Simulation summary

NiCoHf4 [I422]
functional: DFT-r2SCAN
mean Bader charge (Hf): 0.88 e
mean Bader charge (Co): -1.76 e
mean Bader charge (Ni): -1.76 e

U2TlK3Te6 [C2/m]
functional: r²SCAN+rVV10
sizes of spin moments (with spin-orbit coupling, U): 1.99 μB

AgInHfS3 [Cmcm]
functional: r²SCAN shifted to the HSE06 gap
refractive index at 589 nm (along a): 3.31
refractive index at 589 nm (along b): 3.87
refractive index at 589 nm (along c): 3.59

CrYBa2O6 [Fm-3m]
functional: r²SCAN+U
magnetisation: 0.084 T

CsCl-type TcV
functional: DFT-r2SCAN
absorption of a small sphere in water (400 to 700 nm): 7.3 μm²/μm³
absorption of a small sphere in water (700 to 1350 nm): 3.8 μm²/μm³

Ni2Gd3 [C2/m]
functional: DFT-r2SCAN
formation energy: -0.3 eV/atom

ordered Cs0.25Na0.5Li0.25H [Cmcm]
functional: DFT-HSE06
theoretical band gap: 4.2 eV

MgCuZn4 [Pmma]
functional: DFT-r2SCAN
colour CIELAB (L*): 88
colour CIELAB (a*): -1
colour CIELAB (b*): -3
colour CIELAB (C*): 3

Cs2NaNbOF5 [I4mm]
functional: DFT-HSE06
theoretical band gap: 3.2 eV

GaCsHP3O10 [P2/c]
functional: DFT-r2SCAN
elastic constant (C11): 103 GPa
elastic constant (C12): 15.1 GPa
elastic constant (C13): 13.7 GPa
elastic constant (C22): 99.8 GPa
elastic constant (C23): 32.9 GPa
elastic constant (C33): 110 GPa

LaY2Zr [R3m]
functional: DFT-r2SCAN
absorption of a small sphere in water (400 to 700 nm): 16 μm²/μm³
absorption of a small sphere in water (700 to 1350 nm): 4.9 μm²/μm³

Ga12PdY3 [P4/mmm]
functional: DFT-r2SCAN
interband ε2 (3 eV): 15
interband ε2 (5 eV): 6.9

KPuSnF6 [P3]
functional: r²SCAN+U
volume: 15 Å³/atom

Cu2AgF4 [C2/c]
functional: DFT-r2SCAN
magnetisation: 0.13 T
spin polarisation at Fermi level: -100 %

IrRhLa3 [C2/m]
functional: DFT-r2SCAN
interband ε2 (0.5 eV): 42
interband ε2 (0.75 eV): 36
interband ε2 (1 eV): 29
interband ε2 (1.25 eV): 22
interband ε2 (1.5 eV): 20
interband ε2 (2 eV): 15

Co2BaCl6 [C2/c]
functional: r²SCAN+U+rVV10
quadrupole coupling size (Co): 41.5 MHz
highest NQR line (Co): 8.74 MHz